1. GaScYN₃ (space group P3m1, trigonal), (0001) in-plane biaxial strain of +1.5%: WC mean atomic volume 11.9 A^3/atom
2. YScO₃ (space group P6₃/mmc, hexagonal), at a pressure of 9 GPa: DFT-r2SCAN calculated Eg^dir 3.961 eV